Calculated properties

We ran r²SCAN on an In atom (bonded to 6 O; 3.21 Å from the defect) at interstitial H (charge +1; as a hydroxyl; nearest metals In at 2.4 Å, In at 2.6 Å, Zn at 2.8 Å, Zn at 2.8 Å and Ga at 2.8 Å) in amorphous phase of InGaZnO$_4$ (270 K/ps quench) (remark: such values missed their lab check, which had only other elements; a learned potential made the glass) and found that its ¹¹⁵In NMR quadrupolar coupling parameter C_Q is 266 MHz and its EFG asymmetry parameter η is 0.63.